Calculated properties

Task: estimate the HSE result for a neutral Si vacancy in Ni5Si3 [P6_3/mcm] (32-atom supercell) (remark: doubtful: the average over energy may be far from the value at the Fermi level itself, and can even change the other way).
Answer: density of states N(E) averaged over approximately E_F ± 0.4 eV 0.259 states/eV per atom

Task: estimate the r²SCAN result for Ir2CeB2C [I4/mmm] (remark: doubtful).
Answer: density of states N(E) averaged over approximately E_F ± 0.4 eV 0.910 states/eV per atom

Q: What does GGA-PBEsol give for a Bi-for-Sn substitution (site 1 of 3) in Sn4Ag3MgBa2 [C222] (1 of 12 replaced)?
A: The density of states N(E) averaged over approximately E_F ± 0.4 eV is 0.417 states/eV per atom.

Q: What does optPBE-vdW give for a neutral La vacancy in SnZn4La2Ge3 [P-4m2] (30-atom supercell)?
A: The density of states N(E) averaged over approximately E_F ± 0.4 eV is 0.270 states/eV per atom.

Task: estimate the MS-PBEl result for NbZrSi [Pnma].
Answer: density of states N(E) averaged over approximately E_F ± 0.4 eV 0.576 states/eV per atom

Task: estimate the GGA-PBEsol result for an Y-for-La substitution in Pd4LaCa3 [P4/mmm] (1 of 4 replaced).
Answer: density of states N(E) averaged over approximately E_F ± 0.4 eV 0.381 states/eV per atom

Task: estimate the LDA result for Rh substituting for Pd in delafossite PdCoO2 [R-3m] (1 in 7).
Answer: density of states N(E) averaged over approximately E_F ± 0.4 eV 0.427 states/eV per atom

Task: estimate the EV93 result for Rh5Ge2Si [Pbam].
Answer: density of states N(E) averaged over approximately E_F ± 0.4 eV 0.512 states/eV per atom

Task: estimate the WC result for substitutional Fe in elemental silver (1 of 27 replaced) (remark: doubtful).
Answer: density of states N(E) averaged over approximately E_F ± 0.4 eV 0.404 states/eV per atom

Q: What does GGA-PBEsol give for Ga3NiRh2 [P4/mmm]?
A: The density of states N(E) averaged over approximately E_F ± 0.4 eV is 0.461 states/eV per atom.

Q: What does HISS give for CuAl2-type NiTa2 [I4/mcm]?
A: The density of states N(E) averaged over approximately E_F ± 0.4 eV is 0.639 states/eV per atom.

Q: What does HSE give for Zn7Pt [Fm-3m]?
A: The density of states N(E) averaged over approximately E_F ± 0.4 eV is 0.190 states/eV per atom.

Q: What does r²SCAN give for GeSi3C3Sn [P1]?
A: The density of states N(E) averaged over approximately E_F ± 0.4 eV is 0.124 states/eV per atom.

Task: estimate the LDA result for InPtBa2O6 [Fm-3m].
Answer: density of states N(E) averaged over approximately E_F ± 0.4 eV 0.560 states/eV per atom

Q: What does r2SCAN+rVV10 give for Cu2AgSn3Sb3 [R3]?
A: The density of states N(E) averaged over approximately E_F ± 0.4 eV is 0.417 states/eV per atom and the enthalpy of mixing ΔH_mix from the P3m1 end members CuSnSb and AgSnSb is 12.98 meV atom⁻¹.

Q: What does GGA-PBEsol give for an Ag-for-Zr substitution in Ni2ZrSi2 [I4/mmm] (1 of 5 replaced)?
A: The density of states N(E) averaged over approximately E_F ± 0.4 eV is 0.564 states/eV per atom.

Task: estimate the SOGGA result for W2RuNi [P4/mmm].
Answer: density of states N(E) averaged over approximately E_F ± 0.4 eV 0.597 states/eV per atom

Q: What does r2SCAN+D3(BJ) give for a Po-for-Te substitution in VTeSe4 [C2/m] (1 of 6 replaced)?
A: The density of states N(E) averaged over approximately E_F ± 0.4 eV is 0.320 states/eV per atom, the spin polarization around the Fermi energy is 53.25 %, the total magnetic moment per cell is 6.658 Bohr magnetons and the largest on-site spin moment is 1.595 Bohr magnetons.

Q: What does HSE give for a neutral O interstitial in Pd2Cu3 [C2/m] (30-atom cell)?
A: The density of states N(E) averaged over approximately E_F ± 0.4 eV is 0.205 states/eV per atom.

Q: What does rev-vdW-DF2 give for Zr2Hf5C7 [I4/mmm]?
A: The density of states N(E) averaged over approximately E_F ± 0.4 eV is 0.151 states/eV per atom.

Task: estimate the GGA-PBEsol result for a neutral Ge-on-vanadium antisite (site 2 of 3) in V3TiC2Ge2 [P3m1] (32-atom supercell).
Answer: density of states N(E) averaged over approximately E_F ± 0.4 eV 0.602 states/eV per atom

Q: What does GGA-PBEsol give for a Ge-for-Al substitution (next to 6 Al, 2 Cu, 2 Ti and 2 W) in Al8CuWTi2 [Amm2] (1 of 24 replaced)?
A: The density of states N(E) averaged over approximately E_F ± 0.4 eV is 0.453 states/eV per atom.

Q: What does optB88-vdW give for BaMgCuSe3 [Cmcm]?
A: The density of states N(E) averaged over approximately E_F ± 0.4 eV is 0.654 states/eV per atom.

Q: What does r2SCAN+rVV10 give for a neutral C interstitial in TiCrIr6 [P-6m2] (24-atom cell) (remark: doubtful: a missing or small moment may come from starting with too little spin, or none)?
A: The density of states N(E) averaged over approximately E_F ± 0.4 eV is 0.579 states/eV per atom.

Q: What does r2SCAN+SOC give for LaPdAuAg [R3m]?
A: The density of states N(E) averaged over approximately E_F ± 0.4 eV is 0.396 states/eV per atom.

Task: estimate the LAK result for Ti8MoRh23 [P4/mmm].
Answer: density of states N(E) averaged over approximately E_F ± 0.4 eV 0.750 states/eV per atom

Task: estimate the r2SCAN+SOC result for a Zn-for-Cu substitution (5-fold site) in Sn4InCu3Sr2 [P-4m2] (1 of 12 replaced).
Answer: density of states N(E) averaged over approximately E_F ± 0.4 eV 0.293 states/eV per atom

Task: estimate the GGA-PBEsol result for a neutral Sb-on-Ca antisite in ScCaSb [I4/mmm] (30-atom supercell).
Answer: density of states N(E) averaged over approximately E_F ± 0.4 eV 0.894 states/eV per atom

Q: What does HSE03 give for Cu4Au2La3 [C2/m]?
A: The density of states N(E) averaged over approximately E_F ± 0.4 eV is 0.596 states/eV per atom.

Q: What does GGA-PBEsol give for neutral C at an interstitial site in ZnPt6Sb [P4/mmm] (32-atom supercell)?
A: The density of states N(E) averaged over approximately E_F ± 0.4 eV is 0.413 states/eV per atom.

Task: estimate the LDA result for WTa3Ca3N7Cl [Cm] (middle pair).
Answer: density of states N(E) averaged over approximately E_F ± 0.4 eV 0.235 states/eV per atom

Q: What does optB86b-vdW give for a Cl-for-O substitution in PtCaRa2O6 [Fm-3m] (1 of 24 replaced)?
A: The density of states N(E) averaged over approximately E_F ± 0.4 eV is 0.646 states/eV per atom.